With PBEsol, we obtain for the lithium telluride Li3Te (Pm-3m, No. 221) (remark: doubtful) a Fermi-surface average of v_F of 7.699 10⁵ m/s.
With PBEsol, we obtain for the potassium lanthanum oxide KLaO2 (P63/mmc, No. 194) a lowest q = 0 optical phonon frequency ν_opt (minus sign if imaginary) of 35.56 cm-1, an average ε_∞ of 3.754, a direction-averaged n(0) of 1.938 and a Δn (n_e − n_o) of -0.214.
With r²SCAN+D3(BJ)-ATM, we obtain for the barium hafnium bismuth oxide BaHfBi2O8 (C2/m, No. 12) an average electron effective mass of 0.31 m_e.
Calculations on ZnSrC2O6 (R-3, No. 148) (+1.5% biaxial (10-10) strain at constant perpendicular cell length) with PBEsol yield an E_strain of 3.110 meV atom⁻¹ and a mean in-plane stress (negative in compression) of 2.777 GPa.
Calculations on the lanthanum lutetium aluminum oxide La2LuAlO6 (P21/c, No. 14) (at the lattice parameters of La2LuScO6) with WC yield a calculated E_g (direct) of 4.161 eV.
With PBEsol+SOC, we obtain for FePdOTe (P4/nmm, No. 129) (P = 1.5 GPa) a density of states within about 0.2 eV of the Fermi energy of 0.796 states/eV per atom, a largest single-site spin moment (m_max) of 2.782 μB and a largest orbital moment magnitude on any atom of 0.032 μB.
Calculations on LaYInCd (F-43m) with rev-vdW-DF2 yield a cell volume per atom of 28 A^3/atom.
Calculations on NiAsSe (Pmn21, No. 31) with PBEsol yield a lowest q = 0 optical phonon frequency ν_opt (minus sign if imaginary) of 107.8 cm-1.